monoclinic GeN₄Si₂ in P2₁/m, No. 11, (0 1 0) surface, 4.4 Å thick
functional: HSE06@PBE
ionization potential: 6.78 eV

monoclinic Al₄As₅Ga in Cm, No. 8, (0 1 0) surface, 8.0 Å thick
functional: DFT-PBEsol
ionization potential: 5.32 eV